Simulation summary

compound & space group & functional & result \\
\hline
C$_{28}$H$_{24}$N$_4$O$_{14}$S$_6$ & P$\bar{1}$ & r²SCAN+rVV10 & formation energy from the elements -0.19 eV per atom \\
VW$_2$Mn$_5$B$_2$ & P4/mbm & r2SCAN & ρλ along the worst axis 32.2 ×10⁻¹⁶ Ω m²; degree of spin polarization of the current -5 % \\
quadruple perovskite CaCu$_3$Cr$_4$O$_{12}$ & - & r²SCAN+U & shortest Cu–O bond length 1.86 Å; shortest Cr–O bond length 1.94 Å; shortest Ca–O bond length 2.57 Å \\
GaCrTiO$_6$ & P4$_2$nm & r²SCAN+U & modulus of the chromium nuclear quadrupole coupling e²Qq/h 20.3 MHz; max. NQR freq. (Cr) 10.2 MHz; EFG tensor eigenvalue V$_{zz}$ for Ti 3.00 ×10²¹ V/m²; (V$_{xx}$ − V$_{yy}$)/V$_{zz}$ at the Ti site 0.67; modulus of the titanium nuclear quadrupole coupling e²Qq/h 17.9 MHz; max. NQR freq. (Ti) 3.65 MHz \\
tetragonal CrZrVO6 & P42nm, No. 102 & r²SCAN+U & μ$_{0M}$ 0.36 T \\
PdN$_2$F$_2$ & C2/m & r²SCAN+rVV10 & 4d orbital population per Pd atom (occupied states) 8.4; centroid of the occupied Pd 4d PDOS (E$_{VBM}$ = 0) -1.58 eV; 2p orbital population per N atom (occupied states) 3.0; centroid of the occupied N 2p PDOS (E$_{VBM}$ = 0) -5.31 eV; 2p orbital population per F atom (occupied states) 5.5; centroid of the occupied F 2p PDOS (E$_{VBM}$ = 0) -5.08 eV \\
CuAu$_6$Ge & I4/mmm & r2SCAN & reflectance at a wavelength of 450 nm 55 %; reflectance at a wavelength of 550 nm 64 %; reflectance at a wavelength of 633 nm 70 %; reflectance at a wavelength of 650 nm 72 % \\
Mg$_{30}$MnVO$_{32}$ & P4/mmm & r²SCAN+U & effective mass of holes in the c direction 20 m_0 \\
La$_4$Sb$_2$PTe & P2/m & r²SCAN+rVV10 & formation energy from the elements -1.68 eV per atom \\
Cs$_2$KNbBr$_6$ & C2/m & r²SCAN+rVV10 & net magnetic moment μ 0.20 μB per atom \\
tetragonal PrAg2Si2 & I4/mmm, No. 139 & r2SCAN & bare Drude plasma energy 4.53 eV; lowest bare plasma energy over all polarisations 4.41 eV; lowest bulk plasmon energy 14.37 eV; solar-weighted absorptance of an optically thick sample 47 %; T$_{lum}$ (film thickness 10 nm) 31 %; spectral width of the hyperbolic regime 0.00 eV \\
Hf2Ir2Au & P4/mbm & r2SCAN & reflectance at a wavelength of 450 nm 46 %; reflectance at a wavelength of 550 nm 51 %; reflectance at a wavelength of 633 nm 51 %; reflectance at a wavelength of 650 nm 51 % \\